At the MACE-MPA-0 (machine-learned potential) level, ScBi3Ti2O9 [No. 12] shows a min. optical phonon freq. at Γ (imag. as negative) of -157.0 cm⁻¹.
According to r²SCAN+D3(BJ), C6H8In2O4 [No. 2] has a min. optical phonon freq. at Γ (imag. as negative) of 56.85 cm⁻¹, a mean electronic dielectric constant ε_∞ of 3.204 and a static refractive index n(0) averaged over directions of 1.790.
According to PET-MAD-S 1.6 (machine-learned potential), BaYAs [No. 139] has a min. optical phonon freq. at Γ (imag. as negative) of 63.11 cm⁻¹.
At the rVV10 level, C22H8NiO6S12 [No. 14] shows a min. optical phonon freq. at Γ (imag. as negative) of 10.93 cm⁻¹.
According to rVV10, C4H12Br4CuN2 [No. 15] has a min. optical phonon freq. at Γ (imag. as negative) of 28.59 cm⁻¹.
According to PET-OMat-S (machine-learned potential), Mo4IrRhNi2 [P4/mmm] has a min. optical phonon freq. at Γ (imag. as negative) of 117.5 cm⁻¹.
At the SevenNet-0 (machine-learned potential) level, Ba3In2O5Se [No. 123] shows a min. optical phonon freq. at Γ (imag. as negative) of 38.91 cm⁻¹.
At the HSE06 level, Li4UO5 [I4/m] (+0.75% biaxial strain in the (001) plane) shows a min. optical phonon freq. at Γ (imag. as negative) of 138.6 cm⁻¹.